Relaxed structures from a DFT study of the aqueous cleavage of the Ga-N bond of Ga(OH)F(H2O)-NHGa(OH)2(H2O) (a cluster model of GaN) by HF with H3O⁺; 3 further explicit waters, its parts already together

They can include metastable forms and fragments. Learned potentials proposed many of the starting structures.

The reactants' complex (2 F, 2 Ga, 18 H, 1 N and 9 O atoms, charge +1, singlet), relaxed in B3LYP-D4 in a continuum of water:
32
pbc="F F F"
O 0.539 1.858 -2.365
Ga 0.224 1.591 -0.576
O 0.251 3.03 0.57
O -1.531 0.793 -0.399
N 1.529 0.295 0.1
Ga 1.162 -1.629 0.14
O -0.512 -2.465 -0.359
O 0.383 -1.569 2.033
F 2.449 -2.776 0.714
F -1.896 -1.193 -1.89
O -1.641 0.09 2.148
O -0.672 2.394 3.01
O 1.784 -1.819 -1.773
O 0.222 -0.616 -3.415
H -0.03 2.543 -2.749
H -0.215 3.803 0.215
H -1.725 0.013 -1.026
H -1.704 0.484 0.539
H 2.39 0.429 -0.444
H -1.125 -1.954 -1.048
H -0.404 -0.95 2.147
H 1.02 -1.358 2.735
H 1.185 -1.358 -2.473
H -1.325 0.94 2.578
H 1.762 0.584 1.057
H -2.453 -0.176 2.606
H -0.291 2.683 2.135
H 0.087 2.311 3.607
H 1.898 -2.738 -2.063
H -1.072 -2.718 0.393
H -0.639 -0.854 -2.996
H 0.35 0.333 -3.151

The products' complex (2 F, 2 Ga, 18 H, 1 N and 9 O atoms, charge +1, singlet), relaxed in B3LYP-D4 in a continuum of water:
32
pbc="F F F"
O 0.888 2.073 3.146
Ga 0.375 0.857 1.885
O -1.186 -0.097 2.158
O 0.171 1.7 0.183
N 1.906 -0.374 1.678
Ga 1.009 -1.545 -2.222
O -0.762 -1.499 -1.548
O 1.358 0.024 -3.091
F 2.064 -1.79 -0.757
F 1.16 -3.04 -3.225
O 2.249 1.799 -1.302
O -1.11 -2.419 0.81
O -3.438 0.577 0.797
O -1.84 0.856 -1.286
H 0.198 2.731 3.32
H -1.371 -0.214 3.103
H 1.01 1.772 -0.404
H -0.594 1.412 -0.403
H 2.796 0.134 1.728
H 1.898 -0.888 0.778
H 1.92 -0.104 -3.872
H 1.919 -1.073 2.429
H 2.376 2.667 -1.715
H -2.174 1.382 -2.028
H 1.989 1.182 -2.042
H -4.016 -0.201 0.781
H -0.888 -1.9 -0.607
H -0.341 -2.928 1.111
H -2.664 0.318 1.361
H -1.129 -1.602 1.38
H -2.575 0.776 -0.61
H -1.196 -0.587 -1.535

An intermediate (2 F, 2 Ga, 18 H, 1 N and 9 O atoms, charge +1, singlet), relaxed in B3LYP-D4 in a continuum of water:
32
pbc="F F F"
O 0.956 1.24 2.419
Ga -0.24 0.144 1.552
O -1.512 -0.753 2.534
O -1.205 1.242 0.289
N 0.771 -1.198 0.55
Ga 1.252 -0.98 -1.342
O 2.975 -0.018 -0.791
O -0.479 -1.863 -2.001
F 2.231 -2.307 -2.116
F 0.814 0.416 -2.456
O 0.388 2.703 -1.128
O 2.54 2.203 0.536
O -3.414 -1.825 0.963
O -2.565 -0.495 -1.164
H 0.522 1.911 2.968
H -1.914 -0.199 3.22
H -1.764 0.693 -0.338
H -0.612 1.864 -0.267
H 1.644 -1.36 1.067
H 3.58 0.16 -1.531
H -0.601 -2.787 -1.728
H 0.244 -2.076 0.624
H 0.588 1.986 -1.77
H -3.274 -0.251 -1.779
H 1.192 2.73 -0.561
H -2.725 -1.476 1.593
H 3.297 2.713 0.862
H 2.01 1.913 1.335
H -3.262 -2.781 0.918
H -1.315 -1.372 -1.736
H -2.982 -1.033 -0.428
H 2.861 0.855 -0.296

The products' complex (2 F, 2 Ga, 18 H, 1 N and 9 O atoms, charge +1, singlet), relaxed in B3LYP-D4 in a continuum of water:
32
pbc="F F F"
O 1.564 1.521 -0.779
Ga 0.256 1.564 -2.112
O -1.312 1.717 -1.14
O 0.414 2.893 -3.368
N 0.295 -0.233 -2.978
Ga -0.021 0.079 2.177
O 0.632 1.941 1.62
O -1.617 0.305 0.988
F -0.824 0.864 3.655
F -0.523 -1.685 2.615
O -0.067 -2.319 -0.952
O 1.158 -0.629 0.702
O -2.212 -2.358 0.704
O 1.717 -0.063 3.322
H 2.441 1.826 -1.054
H -1.694 -2.359 1.543
H -2.023 -0.558 0.74
H 1.161 2.745 -3.967
H -0.419 -0.314 -3.709
H 0.129 -0.993 -2.292
H -1.493 0.846 0.131
H 1.201 -0.415 -3.424
H 0.341 -3.187 -1.09
H 2.251 -0.858 3.155
H -0.918 -2.487 -0.48
H -3.01 -2.885 0.858
H -0.061 2.619 1.661
H 1.455 0.094 0.079
H -2.108 1.727 -1.691
H 0.722 -1.317 0.12
H 1.552 -0.045 4.28
H 1.011 1.962 0.688
